With r2SCAN meta-GGA, we obtain for the (100) surface of KZn(BH4)Cl2 (P21/m) (ending in half a plane of K over H and Cl) a half the trace of the surface stress tensor (tensile positive) of -0.1 N/m.
With r2SCAN meta-GGA, we obtain for Ba$_{3}$Ga$_{4}$Si$_{2}$(001) surface (C2/m, monoclinic) (outermost layer Ga, subsurface Ba and Si) a half the trace of the surface stress tensor (tensile positive) of 0.6 N/m.
Calculations on the (001) surface of La3Au4Zn4 (Immm) (ending in Au over 2 Zn) with r2SCAN meta-GGA yield a half the trace of the surface stress tensor (tensile positive) of 0.2 N/m.
With r2SCAN meta-GGA, we obtain for SrLaGa$_{3}$(010) surface (Cmcm, orthorhombic) (outermost layer Sr, subsurface Ga) a half the trace of the surface stress tensor (tensile positive) of 0.8 N/m.